DFT results

1. zircon (ZrSiO4), ion: O, by: vacancy, directions: 1: a learned potential (on structures that it relaxed and DFT didn't) (remark: here with no correction for the supercell's size) migration barrier for O by vacancies along the easiest path, by a learned potential 1.41 eV
2. monoclinic Li2 Na2 O6 Te1 Zn1 (#12), ion: O, by: vacancy, directions: 1: a learned potential (on structures that it relaxed and DFT didn't) migration barrier for O by vacancies along the easiest path, by a learned potential 2.41 eV
3. trigonal Al1 La1 O6 Te1 (#163), ion: O, by: vacancy, directions: 1: a learned potential (on structures that it relaxed and DFT didn't) migration barrier for O by vacancies along the easiest path, by a learned potential 1.87 eV
4. AgTaO3 (R-3c), ion: O, by: vacancy, directions: 1: a learned potential (on structures that it relaxed and DFT didn't) migration barrier for O by vacancies along the easiest path, by a learned potential 0.61 eV
5. monoclinic Ba1 La1 Li1 O6 W1 (#7), ion: O, by: vacancy, directions: 1: a learned potential (on structures that it relaxed and DFT didn't) migration barrier for O by vacancies along the easiest path, by a learned potential 1.33 eV
6. ZrGeO4 (I41/a), ion: O, by: vacancy, directions: 1: a learned potential (on structures that it relaxed and DFT didn't) migration barrier for O by vacancies along the easiest path, by a learned potential 1.38 eV